Task: estimate the transition-state theory on PBEsol result for a single Ir adatom at an A step (with a square microfacet) of Hf(0001) (remark: the same calculation in r2SCAN+rVV10 missed its lab check on barriers; the prefactor is assumed, and may be tenfold off).
Answer: jump rate per path over the step edge to the lower terrace at 25 °C 0.0067 s⁻¹, jump rate per path over the step edge to the lower terrace at 100 °C 5.8 s⁻¹, jump rate per path over the step edge to the lower terrace at 250 °C 13000 s⁻¹ and jump rate per path over the step edge to the lower terrace at 400 °C 930000 s⁻¹

Q: What does transition-state theory on r2SCAN+rVV10 give for a single Co adatom at a close-packed step of Ag(100) (remark: this method missed its lab check on barriers)?
A: The jump rate per path over the step edge to the lower terrace at 25 °C is 0.0023 s⁻¹, the jump rate per path over the step edge to the lower terrace at 100 °C is 2.6 s⁻¹, the jump rate per path over the step edge to the lower terrace at 250 °C is 8000 s⁻¹ and the jump rate per path over the step edge to the lower terrace at 400 °C is 690000 s⁻¹.

Q: What does transition-state theory on r2SCAN+rVV10 with PBEsol's prefactor give for a single Ta adatom at an A step (with a square microfacet) of Rh(111) (remark: this method missed its lab check on barriers; the adatom is metastable, as it's lower once it enters or rearranges the surface; the slab's magnetism may be an artefact)?
A: The jump rate per path over the step edge to the lower terrace at 25 °C is 9.4e-11 s⁻¹, the jump rate per path over the step edge to the lower terrace at 100 °C is 2.9e-06 s⁻¹, the jump rate per path over the step edge to the lower terrace at 250 °C is 0.39 s⁻¹ and the jump rate per path over the step edge to the lower terrace at 400 °C is 270 s⁻¹.

Task: estimate the transition-state theory on PBEsol with r2SCAN+rVV10's prefactor result for W/Re(0001) (single adatom, B step, triangular microfacet) (remark: the same calculation in r2SCAN+rVV10 missed its lab check on barriers).
Answer: jump rate per path over the step edge to the lower terrace at 25 °C 8.7e-17 s⁻¹, jump rate per path over the step edge to the lower terrace at 100 °C 4.7e-11 s⁻¹, jump rate per path over the step edge to the lower terrace at 250 °C 0.00016 s⁻¹ and jump rate per path over the step edge to the lower terrace at 400 °C 0.67 s⁻¹

Q: What does transition-state theory on PBEsol with r2SCAN+rVV10's prefactor give for Ni/Ir(111) (single adatom, B step, triangular microfacet) (remark: the same calculation in r2SCAN+rVV10 missed its lab check on barriers)?
A: The jump rate per path over the step edge to the lower terrace at 25 °C is 140000 s⁻¹, the jump rate per path over the step edge to the lower terrace at 100 °C is 4.1e+06 s⁻¹, the jump rate per path over the step edge to the lower terrace at 250 °C is 2e+08 s⁻¹ and the jump rate per path over the step edge to the lower terrace at 400 °C is 1.7e+09 s⁻¹.

Q: What does transition-state theory on r2SCAN+rVV10 with PBEsol's prefactor give for Ag/Pt(111) (single adatom, B step, triangular microfacet) (remark: this method missed its lab check on barriers; the slab's magnetism may be an artefact)?
A: The jump rate per path over the step edge to the lower terrace at 25 °C is 300000 s⁻¹, the jump rate per path over the step edge to the lower terrace at 100 °C is 6.8e+06 s⁻¹, the jump rate per path over the step edge to the lower terrace at 250 °C is 2.4e+08 s⁻¹ and the jump rate per path over the step edge to the lower terrace at 400 °C is 1.7e+09 s⁻¹.

Task: estimate the transition-state theory on PBEsol result for a single Pd adatom at a densely packed step edge of Ta(110) (remark: the same calculation in r2SCAN+rVV10 missed its lab check on barriers).
Answer: jump rate per path over the step edge to the lower terrace at 25 °C 7.8e-08 s⁻¹, jump rate per path over the step edge to the lower terrace at 100 °C 0.00060 s⁻¹, jump rate per path over the step edge to the lower terrace at 250 °C 16 s⁻¹ and jump rate per path over the step edge to the lower terrace at 400 °C 4500 s⁻¹

Task: estimate the transition-state theory on PBEsol result for the isolated In adatom on Ru(0001) at an A step (square microfacet) (remark: the same calculation in r2SCAN+rVV10 missed its lab check on barriers).
Answer: jump rate per path over the step edge to the lower terrace at 25 °C 1.8e+09 s⁻¹, jump rate per path over the step edge to the lower terrace at 100 °C 6.3e+09 s⁻¹ and jump rate per path over the step edge to the lower terrace at 250 °C 2.6e+10 s⁻¹

Q: What does transition-state theory on PBEsol with r2SCAN+rVV10's prefactor give for a single Sn adatom at an A step (with a square microfacet) of Zn(0001) (remark: the same calculation in r2SCAN+rVV10 missed its lab check on barriers)?
A: The jump rate per path over the step edge to the lower terrace at 25 °C is 440 s⁻¹, the jump rate per path over the step edge to the lower terrace at 100 °C is 38000 s⁻¹, the jump rate per path over the step edge to the lower terrace at 250 °C is 6.2e+06 s⁻¹ and the jump rate per path over the step edge to the lower terrace at 400 °C is 1e+08 s⁻¹.

Task: estimate the transition-state theory on PBEsol with r2SCAN+rVV10's prefactor result for the isolated Ti adatom on Al(111) at an A step (square microfacet) (remark: the same calculation in r2SCAN+rVV10 missed its lab check on barriers; the adatom is metastable, as it's lower once it enters or rearranges the surface).
Answer: jump rate per path over the step edge to the lower terrace at 25 °C 2.3e-05 s⁻¹, jump rate per path over the step edge to the lower terrace at 100 °C 0.068 s⁻¹, jump rate per path over the step edge to the lower terrace at 250 °C 600 s⁻¹ and jump rate per path over the step edge to the lower terrace at 400 °C 94000 s⁻¹

Task: estimate the transition-state theory on RPBE with PBEsol's prefactor result for a single Ni adatom at a close-packed step of Nb(110) (remark: the same calculation in r2SCAN+rVV10 missed its lab check on barriers; the slab's magnetism may be an artefact).
Answer: jump rate per path over the step edge to the lower terrace at 25 °C 0.00059 s⁻¹, jump rate per path over the step edge to the lower terrace at 100 °C 0.77 s⁻¹, jump rate per path over the step edge to the lower terrace at 250 °C 2800 s⁻¹ and jump rate per path over the step edge to the lower terrace at 400 °C 260000 s⁻¹

Task: estimate the transition-state theory on PBEsol with r2SCAN+rVV10's prefactor result for a single Sb adatom at a close-packed step of Cu(100) (remark: the same calculation in r2SCAN+rVV10 missed its lab check on barriers).
Answer: jump rate per path over the step edge to the lower terrace at 25 °C 1e-08 s⁻¹, jump rate per path over the step edge to the lower terrace at 100 °C 0.00013 s⁻¹, jump rate per path over the step edge to the lower terrace at 250 °C 6.0 s⁻¹ and jump rate per path over the step edge to the lower terrace at 400 °C 2300 s⁻¹